Calculated properties

With r2SCAN, we obtain for LaCo$_2$Ru in R3m, no. 160 a g(E$_F$) of 0.57 per eV per atom.
With r2SCAN, we obtain for Sc6MnPt5 in Immm a formation energy per atom of -1.12 eV atom⁻¹.